DFT results

According to PBEsol, Ge (No. 227) (under a constant hydrostatic tension of 2 GPa, in tension along [111], other stresses relaxed, stress and strain counted from the hydrostatic state) (remark: not checked against measurements) has an ideal strength in tension (first peak of the true stress vs. strain curve) of 11.6 GPa and an ε_eng at peak tensile stress of 17.5 %.
According to r2SCAN, AlN (No. 186) (wurtzite structure, under a constant hydrostatic tension of 2 GPa, in tension along [2-1-10], other stresses relaxed, stress and strain counted from the hydrostatic state) (remark: not checked against measurements) has an ideal strength in tension (first peak of the true stress vs. strain curve) of 37.9 GPa and an ε_eng at peak tensile stress of 18.2 %.
According to RPBE, the Σ11 (113)[1-10] symmetric tilt grain boundary in fcc Cu (pulled along its normal at 0 K with the lateral lattice held, 22-site bicrystal 2.5 Å across at its narrowest with boundaries 12 Å apart, 450 eV cutoff) (remark: not checked against measurements; usually a few % past an instability) has a peak normal stress σ_max in an ab initio tensile test of 17.0 GPa.
According to RPBE, TaN (No. 187) (WC-type structure, in tension along [2-1-10], other stresses relaxed) (remark: the same calculation in r2SCAN missed its lab check) has an ideal strength in tension (first peak of the true stress vs. strain curve) of 59.1 GPa.
At the RPBE level, HfO2 (No. 14) (baddeleyite structure, axes a < b < c, β = 100°, in tension along [001], other stresses relaxed) (remark: the same calculation in r2SCAN missed its lab check; the crystal gives way abruptly) shows an ideal strength in tension (first peak of the true stress vs. strain curve) of 10.9 GPa.
At the PBEsol level, WSi2 (No. 139) (C11b structure, under a constant hydrostatic pressure of 8 GPa, in tension along [100], other stresses relaxed, stress and strain counted from the hydrostatic state) (remark: not checked against measurements; in r2SCAN an instability sets in before the peak) shows an ideal strength in tension (first peak of the true stress vs. strain curve) of 39.6 GPa and an ε_eng at peak tensile stress of 14.4 %.
According to HSE06 on r²SCAN geometries, an ordered alloy with Ga on 1 of 4 In sites in InP (F-43m) (neutral In3GaP4 cell of symmetry P-43m, in tension along [111], other stresses relaxed) (remark: not checked against measurements; a rough estimate, from a coarse k-mesh; earlier instabilities weren't tested) has a tensile σ_ideal (estimated at r2SCAN ε_peak) of 12.4 GPa.
According to r2SCAN, an ordered alloy with Sc substituting for 1 of 8 Ga atoms in GaAs (No. 216) (neutral Ga7ScAs8 cell of symmetry F-43m, in tension along [111], other stresses relaxed) (remark: not checked against measurements; earlier instabilities weren't tested) has an ideal strength in tension (first peak of the true stress vs. strain curve) of 10.7 GPa, an ε_eng at peak tensile stress of 14.1 % and a Δσ_ideal/σ_ideal(pure host) of -18.8 %.
According to RPBE, an ordered alloy with In substituting for 1 of 4 Ga atoms in GaN (No. 186) (wurtzite structure, neutral Ga3InN4 cell of symmetry P3m1, In fills whole (0001) planes, in tension along [0001], other stresses relaxed) (remark: not checked against measurements; earlier instabilities weren't tested) has an ideal strength in tension (first peak of the true stress vs. strain curve) of 24.2 GPa, an ε_eng at peak tensile stress of 13.2 % and a Δσ_ideal/σ_ideal(pure host) of -7.4 %.
At the r2SCAN level, RuSi (No. 221) (in tension along [111], other stresses relaxed) (remark: this method missed its lab check; in r2SCAN an instability sets in before the peak) shows an ideal strength in tension (first peak of the true stress vs. strain curve) of 21.4 GPa and a ratio of theoretical strength to Young's modulus (σ_th/E) of 0.103.
According to PBEsol, the Σ7 (321)[-111] symmetric tilt grain boundary in bcc Mo (pulled along its normal at 0 K with the lateral lattice held, 30-site bicrystal 2.7 Å across at its narrowest with boundaries 13 Å apart, 450 eV cutoff) (remark: not checked against measurements; usually a few % past an instability) has a peak normal stress σ_max in an ab initio tensile test of 26.1 GPa.
At the PBEsol level, Al (No. 225) (under a constant hydrostatic pressure of 4 GPa, in tension along [100], other stresses relaxed, stress and strain counted from the hydrostatic state) (remark: not checked against measurements; in r2SCAN an instability sets in before the peak) shows an ideal strength in tension (first peak of the true stress vs. strain curve) of 17.4 GPa and an ε_eng at peak tensile stress of 40 %.